{"formula": "hexagonal V2AlC (vanadium aluminum carbide)", "sg": "No. 194", "case": "MAX-phase structure, in shear on (0001) along [2-1-10], other stresses relaxed", "xc": "r²SCAN", "initial shear modulus [GPa]": 160}
{"formula": "zero-bias junction of FE Hf0.5Zr0.5O2(001) (Pca2_1) with O-terminated RuO2(100) on both sides", "case": "8 cation planes thick, ordered alloy, rutile RuO2 strained to fit the film, abrupt single-domain model, polarization counted from cubic fluorite, with 1/2 O added for each outermost cation at its top interface, polarized toward the top interface", "xc": "TASK on r2SCAN+rVV10 geometries", "remark": "the same calculation in HSE06 missed its lab check", "electron SBH at the interface on the tail side of the polarization vector [eV]": 4.23, "n-type SBH (polarization into the interface) [eV]": 4.71, "depth of the valence-band maximum below the electrode Fermi level (P away from the interface) [eV]": 1.15, "hole barrier Φ_h at the interface with positive bound polarization charge [eV]": 0.67}
{"formula": "regular Si–O bond in the interfacial region of HfSiO4 on Si(001)", "case": "0.1 Å into the Si from interface 1, the upper (001) face of Si against HfSiO4, total charge 0, reaction: among the atoms of Si-O + H2O, a step that breaks O-H and forms Si-O and O-H", "xc": "r²SCAN", "remark": "one path at one site in one model; a more direct path may be much lower; not checked against measurements", "E_TS − E(site⁰) − E(H2O, gas) [eV]": 1.45}
{"formula": "the aqueous cleavage of the Si-N bond of Si(OPO(OH)2)(OH)2-NHSiH3 (a cluster model of nitride in phosphoric acid) by OH⁻ with N(CH3)4⁺", "case": "3 further explicit waters, etchant at 1 mol/L, its parts already together, associative path", "xc": "ωB97M-V/SMD//B3LYP-D4", "remark": "this method missed its lab check", "Gibbs energy change ΔG for forming the prereaction complex from the separated reactants at 25 °C [kJ/mol]": -95.6, "relative Gibbs energy of TS1 (Si-O bond forming and H transfer, 25 °C, separated reactants taken as zero) [kJ/mol]": -35.1, "free energy of the adduct intermediate relative to the isolated reactants at 25 °C [kJ/mol]": -102.2, "ΔG of TS2 vs. separated reactants (Si–N cleavage, 25 °C) [kJ/mol]": -93.2, "ΔG of the product complex vs. separated reactants (25 °C) [kJ/mol]": -130.6}
{"formula": "reaction Rh(acac)(cod)* → Rh(CH3C(O)CHC(CH2)O)(cod)* + H* on Rh(111) precovered with 7.6 O per nm²", "case": "1.57 nm² cell, acac: acetylacetonate, cod: 1,5-cyclooctadiene", "xc": "optB88-vdW//rev-vdW-DF2", "remark": "the same calculation in rev-vdW-DF2 missed its lab check on clean surfaces' barriers; the layer rearranges into a higher form than its reference, and a lower one may exist; the layer has a lower arrangement that the search missed; the search may have missed a lower arrangement of the layer", "transition-state energy relative to the adsorbed reactant [eV]": 1.08}
{"formula": "polar Pca2₁ Hf0.5Zr0.5O2 containing Ca on 6.25% of cation sites together with compensating O-site vacancies on 3.12% of O sites", "case": "(001) film at +2% biaxial strain, one quasi-random Hf15Zr15Ca2O62 cell, uniform polarization reversal with oxygen crossing the cation planes, through Pbcm", "xc": "r2SCAN+rVV10", "remark": "this method missed its lab check; real films switch at far lower fields", "intrinsic coercive field from max. dE/dP along the path, forward switching [MV/cm]": 17.4, "theoretical intrinsic coercivity from the steepest slope of the polarization-reversal path, backward [MV/cm]": 17.3}
{"formula": "amorphous InGaZnO_x (In/Ga/Zn molar ratio 1/1/4)", "case": "H atom (of a hydroxyl; nearest O at 0.984 and 1.71 Å; its O has Zn at 2.07 Å (which has 5 O), In at 2.25 Å (4 O), In at 2.27 Å (6 O)) at an O vacancy holding two H (charge +2; as one H on metal and a hydroxyl; the missing O was bonded to 2 In and 2 Zn; nearest metals In at 1.9 Å, Zn at 2.1 Å, Zn at 2.2 Å, Ga at 3.1 Å and In at 3.2 Å)", "xc": "r²SCAN", "remark": "such values missed their lab check, which had only other elements; a learned potential made the glass", "²H QCC (C_Q) [MHz]": 0.229, "electric-field-gradient (EFG) asymmetry η": 0.06}
{"formula": "SiC", "sg": "P63mc", "case": "6H polytype, in tension along [0001], other stresses relaxed", "xc": "RPBE", "tensile stress (true) at 1% extension [GPa]": 5.02, "tensile stress (true) at 2.5% extension [GPa]": 12.1, "tensile stress (true) at 5% extension [GPa]": 22.7, "tensile stress (true) at 7.5% extension [GPa]": 31.4, "tensile stress (true) at 10% extension [GPa]": 37.9, "tensile stress (true) at 12.5% extension [GPa]": 42.0}
{"formula": "Ge (germanium)", "case": "Sb_Ge–Sn_Ge center, at the measured lattice, charge +1, atom: Ge with 3 Ge at 2.44 to 2.45 Å and 1 Sb at 2.61 Å, 2.6 Å from the defect", "xc": "PBEsol ΔSCF on r2SCAN geometries", "remark": "such values missed their lab check; one k-point can split like atoms by about 0.3 eV", "binding-energy shift of the Ge 2p photoemission peak from its position in the defect-free material [eV]": 0.39}
{"formula": "Si2N2O", "sg": "Cmc21", "case": "Al on Si's site next to C on N's site, charge 0, atom: O with 1 Si at 1.59 Å and 1 Al at 1.69 Å, 1.7 Å from the defect", "xc": "r2SCAN ΔSCF", "remark": "such values missed their lab check", "binding-energy shift of the O 1s photoemission peak from its position in the defect-free material [eV]": -1.12, "initial-state O 1s binding-energy shift with respect to the pristine crystal [eV]": -0.96, "final-state relaxation contribution to the O 1s BE shift from the perfect-lattice value [eV]": -0.16}
{"formula": "zircon (ZrSiO4)", "case": "W_Si", "xc": "DD-RSH-CAM", "remark": "a further charge may be stable", "highest stable charge state [e]": 2}
{"formula": "amorphous In-Ga-Zn oxide (In:Ga:Zn = 2:1:3)", "case": "Zn atom (bonded to 4 O; 3.97 Å from the defect) at interstitial H (charge +1; as a hydroxyl; nearest metals Zn at 2.4 Å, In at 2.7 Å, In at 2.7 Å, Zn at 2.9 Å and Zn at 3.0 Å)", "xc": "r²SCAN", "remark": "not checked against measurements; a learned potential made the glass; without the cell's charged background, about 0.2 eV higher per unit of positive charge; with the core hole its sign may differ", "ΔE_B(Zn 1s, initial state) with respect to the pristine-film Zn average [eV]": -0.42, "initial-state ΔBE(Zn 1s) vs. the same atom without the defect [eV]": 0.12}